Calculated properties

a Si vacancy with added 4 H near the interface of Si4O5N2 on Si(001), 1.0 Å into the Si from interface 1 | DFT (r2SCAN) (remark: one site in one model; shallow levels aren't counted) | stable charge q for E_V ≤ E_F ≤ E_C of Si 0.00 e
reaction MoCp(CO)2(NO)* → MoCp(CO)2* + NO* on Mo(321) precovered with 1.8 (Cp) per nm², A = 1.67 nm² | rev-vdW-DF2 (remark: this method missed its lab check on clean surfaces' barriers; the saddle has no imaginary mode on a rigid slab) | saddle-point energy with respect to the gaseous reactant -4.60 eV
α-quartz GeO2 (P3121), Pt migration by the interstitial mechanism, path: the lowest for long-range travel along one line, charge +2 | hybrid DFT (HSE06) (remark: a rival form or path lies close; not checked against measurements) | lowest principal value of the migration dipole tensor, P_saddle − ⟨P_ground⟩ with the ground state averaged over its orientations (positive when it dilates the lattice) -0.8 eV | middle eigenvalue of ΔP = P_saddle − ⟨P_ground state⟩, with ⟨ ⟩ the average over orientations (positive for lattice expansion) 4.0 eV | largest principal value of the saddle-point elastic dipole tensor relative to the orientationally averaged ground-state dipole tensor (positive for lattice expansion) 5.1 eV
the reaction NbI5* + H* → NbI4* + HI* on Si-terminated NbSi2(10-12) precovered with 9.8 H per nm², 1.53 nm² cell | harmonic transition-state theory on optB88-vdW//rev-vdW-DF2 (remark: the same calculation in rev-vdW-DF2 missed its lab check on clean surfaces' barriers; the surface itself rearranges; the layer rearranges into a higher form than its reference, and a lower one may exist; the barrier may be too high, as the path starts above the reactants' lowest state; may be too fast, as any rise to the separated fragments isn't counted) | base-10 logarithm of the per-site forward rate constant in s⁻¹ at 200 °C and unit coverages -5.8 | base-10 logarithm of the per-site forward rate constant in s⁻¹ at 300 °C and unit coverages -2.4 | base-10 logarithm of the per-site forward rate constant in s⁻¹ at 400 °C and unit coverages -0.1
protonolysis channel of the gas-phase HfF4 + CH3C(O)OH reaction leading to Hf(CH3C(O)O)F3 + HF | ωB97X-D3(BJ) | interatomic distance R(Hf-O) of the newly created bond in the first product 2.16 Å | Mayer bond index for the Hf-O bond formed in the first product 1.08 | charge on Hf in the first product from Hirshfeld population analysis 0.95 e | distance between the newly bonded H and F atoms in the second product 0.93 Å | Mayer's bond order for the new hydrogen-fluorine bond in the second-listed product 0.97
β-Si3N4 (P63/m), Hf on Si's site next to a vacancy of N, on the N site with 3 Si neighbours at a mean 1.73 Å, net spin 0 μB at charge -1 and 1 μB at charge -2, in a metastable form at charge -2 | DD-r2SCAN | (−/2−) thermodynamic transition level above the valence band edge 5.58 eV | (−/2−) thermodynamic transition level below the conduction band edge 1.37 eV
H transfer from adsorbed SiHCl3 to the surface, leaving adsorbed SiCl3, on Si-terminated C54-TiSi2(111) already bearing 1.7 C6H6 per square nanometer, A = 1.82 nm² | rev-vdW-DF2 (remark: this method missed its lab check on clean surfaces' barriers; any barrier to entering the layer is left out; no saddle, as the path falls straight to the products; the top lies below the separated reactants or products) | apparent activation energy along the proposed path, relative to the reactant in the gas phase -0.53 eV
elementary step SiH3N(CH3)2* → SiH2N(CH3)2* + H* on NiSi(111) (Ni/Si termination, PF3 precoverage 2.6 nm⁻²), A = 1.16 nm² | optB88-vdW//rev-vdW-DF2 (remark: the same calculation in rev-vdW-DF2 missed its lab check on clean surfaces' barriers; the saddle has no imaginary mode on a rigid slab; the layer rearranges into a higher form than its reference, and a lower one may exist) | saddle-point energy with respect to the gaseous reactant -0.73 eV
amorphous 1:3:2 indium-gallium-zinc oxide, O atom (bonded to 2 In and 2 Zn; 2.68 Å from the defect) at interstitial H (charge +1; as a hydroxyl; nearest metals Zn at 2.5 Å, Zn at 2.5 Å, In at 2.6 Å, In at 2.7 Å and In at 2.8 Å) | DFT (r2SCAN) (remark: not checked against measurements; a learned potential made the glass; without the cell's charged background, about 0.2 eV higher per unit of positive charge; with the core hole its sign may differ) | initial-state oxygen 1s core-electron binding energy minus its mean value in the film without defects -0.01 eV | initial-state O 1s core-level binding energy shift relative to the same atom in the defect-free structure 0.18 eV
CdI2-type hafnium(IV) sulfide, Hf-site Ag (Ag_Hf) | DD-RSH-CAM | shortest Ag–S bond length, q = +1 2.47 Å | displacement of Ag from the lattice site in charge state +1 0.01 Å | shortest Ag–S bond length, q = 0 2.46 Å | displacement of Ag from the lattice site in charge state 0 0.00 Å | shortest Ag–S bond length, q = -1 2.43 Å | displacement of Ag from the lattice site in charge state -1 0.00 Å
anatase titanium(IV) oxide (No. 141), Ti-site Mn (Mn_Ti), total magnetic moment 4 μB for q = -1 and 5 μB for q = -2 | DFT (r2SCAN) (remark: the carrier changes its orbital on the way; one charge would lose its carrier to a band; the host also self-traps holes; from an extrapolated curve; such barriers missed their lab check, and real ones can be far lower) | ΔE_b for hole capture, q = -2 (classical, from potential energy curves along the configuration coordinate) 0.37 eV | Marcus barrier for hole capture in charge state -2 0.92 eV
loss of one H atom from adsorbed N2H4 to the Rh(111) surface, leaving NH2NH* and H*, at a PF3 precoverage of 3.0 per nm², A = 1.01 nm² | harmonic transition-state theory on optB88-vdW//rev-vdW-DF2 (remark: the same calculation in rev-vdW-DF2 missed its lab check on clean surfaces' barriers; any barrier to entering the layer is left out) | log10 of the reactive sticking coefficient at 300 °C, neglecting site blocking by the layer 0.0
GaSe-type In2SSe bilayer (upper layer S-In-In-Se, lower layer Se-In-In-S, from the bottom) sliding from AbbA BccB to AbbA CaaC stacking, site order: bottom to top, uppercase = anion | r2SCAN+rVV10 (remark: not checked against measurements) | areal sliding energy barrier 1.691 meV/Å² | maximum interlayer shear stress 376 MPa | monolayer 2D elastic constant C11 63.2 N/m | monolayer 2D elastic constant C12 18.8 N/m
bare β-Ga2O3(010), surface Ga atom (bonded to 3 O, and to C of the adsorbate; 0.1 Å above the adsorbate-free surface's top heavy atom) beside reacted GaMe3 (split into C2H6Ga (on O) and CH3 (on Ga)), coverage 0.73 per nm² | PBEsol ΔSCF on r2SCAN+rVV10 geometries (remark: its lab check passed, but had no case like this; the surface is metastable, as it has a lower form; its calibration, in a metal, may not carry over; other products may be lower) | Ga 2p3/2 core-level binding energy (CLBE, from the surface's pre-adsorption vacuum level, aligned to one measured peak) 1122.51 eV
amorphous InGaZnO4 surface with 6.9 OH groups per nm², band of the antisymmetric Si-H stretch of SiH2 bonded to two O (one mode per cell) at the reacting site after the step O-SiH2(NEt2)* + H2O → O-SiH2(OH)* + HNEt2 (earlier: SiH2(NEt2)2 binds at O-H and loses NEt2 as HNEt2), simulation cell of 1.2 nm² | r2SCAN+rVV10 (remark: not checked against measurements; one small patch, and a learned potential made the glass; the product may have lower forms) | absolute IR intensity A per cell (E-field perpendicular to the surface) 69 km/mol
Ti(HCl)Cp(NH)Cl2 adsorbed on N/Ti-terminated TiN(100) | rev-vdW-DF2 (remark: this method missed its lab check; a bond is so stretched that an adsorbate may be little more than its pieces; some starts fell apart, so it may be short-lived) | formation energy (reference states: Ti(s), CH4(g), HCl(g), NH3(g), H2(g)) -0.61 eV
F⁻ attack cleaving the Si-O bond of Si(CH2CH2CF3)(CH3)2-OSiH3, a cluster model of a silylated oxide or low-k film, in water, with 3 extra explicit water molecules and 1 M etchant, via an associative route | r2SCAN-D4/SMD//B3LYP-D4 (remark: this method missed its lab check) | free energy of activation ΔG_act (25 °C, max. rise from reactants or any prior minimum) 87.4 kJ mol⁻¹ | log10 of the Eyring rate constant per bond (s⁻¹) at 25 °C and 1 M etchant -2.5
amorphous indium zinc oxide with an atomic In:Zn ratio of 1:3, Zn atom (bonded to 4 O; 2.54 Å from the defect) at interstitial H (charge +1; as a hydroxyl; nearest metals Zn at 2.3 Å, Zn at 2.5 Å, In at 2.6 Å, In at 2.9 Å and Zn at 2.9 Å) | DFT (r2SCAN) (remark: such values missed their lab check; a learned potential made the glass; includes a lasting rearrangement of the glass) | QCC C_Q for Zn-67 -19.0 MHz | EFG asymmetry parameter η 0.53
gas-phase insertion Ti(CH3)2Cp2 + SiF2 → Ti(SiF2CH3)(CH3)Cp2 | PW6B95-D3(BJ)//ωB97X-D3(BJ) (remark: the same calculation in ωB97M-V missed its lab check on transition metals' reaction enthalpies) | Δ_rH(298 K) -224.9 kJ mol⁻¹
RuTi (No. 221), V_Ti–C complex, C coordinated by 4 Ru and 1 Ti, vacancy formation energy included, C referenced to diamond and removed Ti to elemental Ti | PBEsol on rescaled r2SCAN geometries (remark: not checked against measurements) | dissolution energy neglecting zero-point vibrations 4.64 eV
the aqueous cleavage of the Si-N bond of Si(OH)3-NH2 (a cluster model of silicon nitride) by water (helped by H3PO4), 3 further explicit waters, etchant at 1 mol/L, associative path | ωB97M-V/SMD//B3LYP-D4 (remark: this method missed its lab check; another of the molecules may react from a side branch more easily; ωB97M-V's Si-N barriers are far below those from measured etch rates) | free energy of activation ΔG_act (25 °C, max. rise from reactants or any prior minimum) 31.4 kJ mol⁻¹ | log10 of the Eyring rate constant per bond (s⁻¹) at 25 °C and 1 M etchant 7.3
monoclinic HfO2(-111) after fluorination to a coverage of 18.3 F/nm², one impact of a neutral 25 eV Cl atom, along the normal, straight-in line passing 1.14 Å from F (z = +1.0 Å) and 1.30 Å from Hf (z = −0.5 Å), z from the top, slab at 0 K | r2SCAN molecular dynamics (remark: not checked against measurements; one trajectory, not a mean) | kinetic energy of the reflected chlorine atom 0.67 eV | E_f/E_i of the scattered Cl 2.7 % | exit angle of the scattered Cl from the surface normal 41 ° | Cl scattering angle on reflection (0 = undeflected) 139 °
TiI4 adsorbed on Al-terminated γ-TiAl(110) precovered with 6.6 C2H5 per nm², A = 1.37 nm² | rev-vdW-DF2 (remark: the surface itself rearranges; the program warned about an electronic state; may include a further rebuilding of the surface) | maximum Ti-I bond length within the adsorbate 2.57 Å
a-HfO2/1L-WS2 heterostructure, W atom (bonded to 5 S at 2.37 to 2.42 Å; 2.4 Å from the defect's centre; 3.0 Å into the monolayer WS2 from the other interface) at an S vacancy (charge -1; spin moment 1 μB; 1.5 Å into the monolayer WS2 from the interface) in a stack | HSE06 on HSE06+D3(BJ) geometries (remark: one small model of the interface) | IAO atomic charge of tungsten in the electronic ground state 0.33 e
amorphous indium gallium oxide with an atomic In:Ga ratio of 3:1, O atom (bonded to 3 In and 1 Ga; to 4 In without the defect; 2.54 Å from the defect) at interstitial H (charge -1; as H on metal; nearest metals In at 1.8 Å, In at 1.9 Å, Ga at 2.8 Å, In at 3.1 Å and In at 3.4 Å) | HSE06 on r2SCAN geometries (remark: such values missed their lab check; a learned potential made the glass; usually not the lowest form at this charge) | C_Q(¹⁷O) -3.70 MHz
2H-MoS2 (P63/mmc) substitutionally doped with rhenium to 7.7×10²⁰ cm⁻³ (4.17% of the molybdenum sites), periodically doped bulk layered solid, neutral dopants, cell held at the pristine r2SCAN+rVV10 size and shape, no spin-orbit interaction | r2SCAN on r2SCAN+rVV10 geometries (remark: not checked against measurements) | cell volume times rms matrix element of the dopant potential between conduction states separated by 1.32 Å⁻¹ and lying 0.00 eV from the band edge 93 eV Å³
the aqueous oxidation of the Si-Si bond of SiH(SiH3)F-SiH3 (a cluster model of silicon) by HO2⁻, 3 further explicit waters, etchant at 1 mol/L, an alternative to the lowest path found, multistep oxidation | r2SCAN-D4/SMD//B3LYP-D4 (remark: this method missed its lab check; rough, as a constrained structure stands in for a saddle) | free energy of activation ΔG_act (25 °C, max. rise from reactants or any prior minimum) 31.2 kJ mol⁻¹
gas-phase conversion of InH2F to InH3 via protonolysis by H2 with release of HF | PW6B95-D3(BJ)//ωB97X-D3(BJ) | Δ_rH(298 K) 69.2 kJ mol⁻¹
O-substituted 4H-SiC (P63mc, 2.78% of C atoms replaced, dopant density 1.3×10²¹ cm⁻³), uncharged dopants in a regular array, each on a quasi-cubic site next to 4 silicon atoms, r2SCAN lattice as before doping, mirror-only site symmetry, SOC ignored | TASK on r2SCAN geometries (remark: not checked against measurements; another form is close in energy, and other methods may prefer it) | VBM shift upon doping, with host-core alignment -0.082 eV | valence-band-edge spectral weight after doping 91 % | proportion of the VBM wavefunction residing on O 1.0 % | conduction-band shift ΔE_c relative to the undoped crystal, aligned at the host cores -0.016 eV | CBM spectral weight 93 % | projection of the CBM state onto O 1.1 %
B on Ti's site in amorphous Ti38B25N37, mean over sites | DFT (r2SCAN) (remark: not checked against measurements; a learned potential made the glass; some hops don't start from their lowest state; some hops differ from the host atom's; sites were chosen for an easy hop of the host's atom) | solute–vacancy binding energy for an adjacent Ti vacancy (positive = attraction) 0.37 eV | vacancy-hop activation energy relative to Ti self-diffusion (migration barrier difference minus binding energy) -0.48 eV
InN(000-1) surface with hydrogen adatoms, reaction GaCH3(g) + H* → GaH(CH3)* (insertion in a surface bond) at a surface N atom, fractional H surface coverage 0.75, slab supercell with 1.30 nm² surface area per side | r2SCAN+rVV10 | product-state bond length of the newly formed Ga–N bond 2.08 Å | product-state bond length of the newly formed Ga–H bond 1.58 Å
amorphous In-Ga-Zn oxide (In:Ga:Zn = 2:3:1), O atom (bonded to 2 In, 1 Ga and 1 Zn at 1.90 to 2.40 Å), defect-free, quenched sample 8 | LAK on r2SCAN geometries (remark: such values missed their lab check; a learned potential made the glass) | C_Q(¹⁷O) 3.63 MHz